Computed values

crystal & system & theory & remark & result \\
\hline
In-Ga-Zn oxide (amorphous, 1:4:1 metal atomic ratio) & O atom (neighbours Ga at 1.82 Å (which has 4 O), Ga at 1.93 Å (3 O), In at 2.18 Å (5 O); 3.2 Å from the defect) at an O vacancy (charge +1; the missing O was bonded to 1 In and 3 Ga; nearest metals Ga at 1.8 Å, Ga at 2.1 Å, Ga at 2.5 Å, In at 2.5 Å and Ga at 3.2 Å) & HSE06 on r2SCAN geometries & not checked against measurements; a learned potential made the glass; this form is never the stable one in HSE06 & ¹⁷O a$_{iso}$ -59.5 MHz; ¹⁷O hyperfine principal value (smallest in magnitude) -46.3 MHz; ¹⁷O hyperfine tensor eigenvalue of second-largest magnitude -47.2 MHz; ¹⁷O hyperfine coupling A$_{zz}$ (largest-magnitude principal value) -85.0 MHz \\
cyclo[CH$_2$CH$_2$CH$_2$CH$_2$CH$_2$CH]* + * → cyclo[CH$_2$CH$_2$CH$_2$CH$_2$CHCH]* + H* over Cu(111) & - & optB88-vdW//rev-vdW-DF2 & the same calculation in rev-vdW-DF2 missed its lab check & activation barrier relative to the adsorbed reactant 0.91 eV \\